## Ca3Mg7Zn2 [C2/m], neutral missing Mg atom (6-fold site), 36-atom host supercell, chemical potentials taken from the elemental phases
BEEF-vdW results
remark: doubtful: it includes the strain energy of another functional's geometry
energy of formation: 0.97 eV

## V6PtAl [Pm-3], neutral Al-on-Pt antisite defect, 32-atom host supercell, chemical potentials taken from the elemental phases
HSE06 results
remark: doubtful: it includes the strain energy of another functional's geometry
energy of formation: 1.63 eV

## Ca2RhPdN [P4/mmm], neutral Ca-on-Pd antisite defect, 40-atom host supercell, chemical potentials taken from the elemental phases
r2SCAN+SOC results
remark: doubtful: it includes the strain energy of another functional's geometry
energy of formation: 0.78 eV

## EuFe4P12 [Im-3], neutral O in an interstitial position, 34-atom host supercell, chemical potentials taken from the elemental phases
PBEsol results
energy of formation: -0.10 eV

## La6Ga2NO [Fm-3m], neutral La self-interstitial, 30-atom host supercell, chemical potentials taken from the elemental phases
LDA results
remark: doubtful: it includes the strain energy of another functional's geometry
energy of formation: 2.61 eV

## Ta3AlB8 [P6/mmm], neutral missing Al atom, 48-atom host supercell, chemical potentials taken from the elemental phases
MACE-MPA-0 (machine-learned potential) results
energy of formation: 0.26 eV

## HgGa2S2Se2 [P1], neutral Hg vacancy, 35-atom cell, from the pure elements
SOGGA results
remark: doubtful: it includes the strain energy of another functional's geometry
energy of formation: 2.29 eV

## Sc8Ta [I4/mmm], neutral missing Sc atom (next to 11 Sc and 1 Ta), 27-atom supercell, Ta-rich conditions
HSE06 results
remark: doubtful: it includes the strain energy of another functional's geometry
energy of formation: 1.96 eV

## RaAg2SnS4 [I222], neutral missing Sn atom, 32-atom host supercell, chemical potentials taken from the elemental phases
OFR2 results
remark: doubtful: it includes the strain energy of another functional's geometry
energy of formation: 5.28 eV

## Ta2CrPd9 [P4/mmm], neutral Cr-on-Ta antisite defect, 24-atom host supercell, chemical potentials taken from the elemental phases
vdW-DF2 results
remark: doubtful: it includes the strain energy of another functional's geometry
energy of formation: 0.40 eV

## TlNiGaF6 [P312], neutral Li in an interstitial position, 27-atom host supercell, chemical potentials taken from the elemental phases
AM05 results
remark: doubtful: it includes the strain energy of another functional's geometry
energy of formation: -1.94 eV

## GeSi11 [Fmm2], neutral Si vacancy (site 5 of 8), 36-atom cell, Ge-rich
HSE06 results
remark: doubtful: it includes the strain energy of another functional's geometry
energy of formation: 4.15 eV

## Mg3Y2Cu [R-3m], neutral missing Cu atom, 24-atom host supercell, chemical potentials taken from the elemental phases
r2SCAN+D3(BJ)+SOC results
energy of formation: 1.21 eV

## In8P3As4Sb [R3m], neutral missing P atom (site 1 of 3), 48-atom host supercell, chemical potentials taken from the elemental phases
PBEsol results
energy of formation: 2.42 eV

## ZrIr2Pt [P4/mmm], neutral missing Pt atom, 32-atom host supercell, chemical potentials taken from the elemental phases
HSE06 results
remark: doubtful: it includes the strain energy of another functional's geometry
energy of formation: 4.17 eV

## SrGaSi [I4_1md], neutral C in an interstitial position, 30-atom host supercell, chemical potentials taken from the elemental phases
HSE06 results
remark: doubtful: it includes the strain energy of another functional's geometry
energy of formation: 2.05 eV

## Sc2TiGa9 [P4/mmm], neutral Ti-on-Ga antisite defect (site 3 of 4), 24-atom host supercell, chemical potentials taken from the elemental phases
AM05 results
remark: doubtful: it includes the strain energy of another functional's geometry
energy of formation: 0.43 eV

## Mn14FeCo [P4/mmm], neutral missing Mn atom (site 2 of 5), 32-atom host supercell, chemical potentials taken from the elemental phases
r²SCAN results
remark: doubtful: two programs disagree under PBEsol
energy of formation: 0.82 eV

## ZrTaC2 [P3m1], neutral Zr vacancy (site 2 of 3), 36-atom cell, from the pure elements
PBEsol results
energy of formation: 7.91 eV

## Ir3PtAl4 [P4/mmm], neutral H in an interstitial position, 32-atom host supercell, chemical potentials taken from the elemental phases
vdW-DF2 results
remark: doubtful: it includes the strain energy of another functional's geometry
energy of formation: 1.98 eV

## Ba2Ag2AsSb [P-6m2], neutral missing As atom, 24-atom host supercell, chemical potentials taken from the elemental phases
MS-B86bl results
remark: doubtful: it includes the strain energy of another functional's geometry
energy of formation: 2.90 eV

## TiMo6Co [C2/m], neutral Ti-on-Mo antisite defect (next to 2 Co, 10 Mo and 2 Ti), 24-atom host supercell, chemical potentials taken from the elemental phases
PBEsol results
energy of formation: -0.56 eV

## MoSi [P4/nmm], neutral missing Si atom, 32-atom supercell, Mo-rich conditions
PET-MAD-S 1.6 (machine-learned potential) results
energy of formation: 1.87 eV

## Ir2Rh9Pt [P4/mmm], neutral H in an interstitial position, 48-atom host supercell, chemical potentials taken from the elemental phases
r²SCAN results
energy of formation: 0.31 eV